First-principles data

Compound; Symmetry; System; Method; Remark; Result; experimental value
CsCl-type LaBi; -; -; r2SCAN; -; "N(E) within ~0.2 eV of EF 0.630 states/eV per atom; avg. Fermi velocity vF 3.544 10⁵ m/s"; -
HfCrAl6; P4/mmm, tetragonal; spins parallel; LDA; -; computed band gap 0.00 eV; -
β-BeO; -; +1% biaxial strain in the (001) plane, other dimensions held; Tersoff (force field); without LO-TO splitting; top zone-centre optical mode 1254 1/cm; unstrained BeO (bromellite, P63mc): highest zone-centre phonon 1097 cm⁻¹ (Raman)
orthorhombic-I HfO2; Pbca, orthorhombic; +3% shear strain between [001] and [010]; M11; -; computed band gap 11.84 eV; unstrained HfO2 (phase not stated): band gap 5.55 eV
ordered Ga0.8Al0.2As0.4Sb0.6; Imm2, orthorhombic; -2% biaxial strain in the (100) plane; PBEsol; -; computed band gap 0.16 eV; -
NaScO2; P6_3/mmc, hexagonal; -; TM; -; computed min. direct gap 4.480 eV; -
AuSbSe; C2/m, monoclinic; on the lattice of AuSbTe; HSE06; -; computed band gap 0.00 eV; -
Hg3Zn2Se5; Cm; +3% uniaxial strain along [100]; PBEsol; -; "elastic strain energy 4.737 meV atom⁻¹; uniaxial stress (tension positive) 2.002 GPa"; -
Co2AgPd; P2_1/m, monoclinic; -; EV93; -; "N(E) within ~0.2 eV of EF 0.784 states/eV per atom; spin polarisation of the electronic states near the Fermi level -64.27 %; largest local spin magnetic moment μ_spin 1.853 μ_B"; -
Pd5Ag; P4/mmm; -; PET-OMAD-S (machine-learned potential); -; mean atomic volume 14.9 Å³/atom; -
Hf2CSb; P6_3/mmc, hexagonal; -; r2SCAN; -; "a-axis length 3.424 Å; c-axis length 13.67 Å; theoretical density 11.75 g/cm³; mean nearest-neighbour distance 2.475 Å"; -
Ta2TiSiC4; P3m1, trigonal; P3m1 order with 30% unlike pairs; MACE-MPA-0 (machine-learned potential); -; enthalpy of formation -0.09 eV/atom; -